Within rev-vdW-DF2, an ordered monolayer of the phosphonic acid C6H7O3P (R-PO(OH)2 → RPO3* + H2, R = phenyl) on (111) face of bare iridium (4.49 molecules per nm², 2 per cell) is found to have an average number of bonds formed with the substrate of 3 per molecule and an average length of the bonds between the molecule's oxygen and surface iridium of 2.06 Å.